According to GGA-PBEsol, cleavage along a (110) plane doped with Sn at Fe sites in elemental iron (Fe) [Im-3m, No. 229] (1 Sn per 4 primitive in-plane unit cells (planar density 4.55 × 10¹⁴ cm⁻²), electrically neutral cell, fracture plane between layers initially 1.97 Å apart) (remark: this method missed its lab check) has a segregation energy per Sn atom from the bulk to the relaxed fracture surface (negative for an embrittler) of -2.54 eV and a relative change in relaxed W_sep vs. the pure crystal of -31.4 %.